Simulation summary

compound  case  theory  remark  result
bare monoclinic HfO2(001)  Si atom (bonded to 3 H and N, and to O and Hf of the surface) of intact adsorbed trisilylamine, coverage 0.95 per nm²  PBEsol ΔSCF on r²SCAN+rVV10 geometries  not checked against measurements; the surface is metastable, as it has a lower form; at best metastable, as a reacted form is lower; a bond of the surface opens  chemical shift of the silicon 2p3/2 binding energy relative to silicon bound to 3 H and N in SiH₃(NSi₂H₆) vapour 0.00 eV
2×1-reconstructed Ge(100) slab with both atoms of every dimer singly H-terminated  Si atom (in Cl3Si; bonded to 3 Cl, and to Ge of the surface) of the adsorbed product of the step Ge-H* + SiCl4 → Ge-SiCl3* + HCl, surface concentration Γ = 0.78 nm⁻²  HSE06 ΔSCF on r²SCAN+rVV10 geometries  not checked against measurements; the product may have lower forms  E_B(Si 2p3/2) − E_B(Si 2p3/2 of Si bonded to 4 Cl in gas-phase SiCl₄) -3.24 eV
hydroxylated wurtzite ZnO(10-10), with 3.0 terminal OH, 3.0 bridging OH and 3.0 H2O per nm²  Si atom (in C3H9Si; bonded to 3 C, and to O of the surface) of the adsorbed product of the step O-H* + SiMe3(NMe2) → O-SiMe3* + HNMe2, coverage 0.75 per nm²  HSE06 ΔSCF on r²SCAN+rVV10 geometries  not checked against measurements; the product may have lower forms  binding-energy shift ΔE_B of the Si 2p3/2 level from that of Si bound to N and 3 C in gaseous (CH3)3SiN(CH3)2 -0.76 eV
bare (110)-oriented molybdenum surface  Si atom (bonded to 2 H and 2 N, and to 2 Mo of the surface) of intact adsorbed SiH2(NMe2)2, surface concentration Γ = 0.89 nm⁻²  PBEsol ΔSCF on r²SCAN+rVV10 geometries  not checked against measurements  core-level Si 2p3/2 binding-energy shift (relative to Si bonded to 2 H and 2 N in gaseous SiH2(NMe2)2, after adding the adsorbate-free surface's work function) -1.00 eV